First-principles data

## Gd4O5 (Pbca)
r²SCAN results
volume: 18 Å³/atom

## TiIrP (P63mc)
r²SCAN results
net moment: 0.0 μB/atom

## Co2 Fe3 (R-3m), double counting: fixed, kelvin: 600
r²SCAN+DMFT at 600 K with a fixed double counting results
magnetic ions' share of the states at the poorer edge of the gap by DMFT, taken as 0 if there is no gap or a wide band sets it: 0.00 %

## H1 N5 O1 Si4 (Cm)
diffusion Monte Carlo on cohesion (with LDA's fixed nodes) results
cohesive energy by diffusion Monte Carlo: 5.84 eV per atom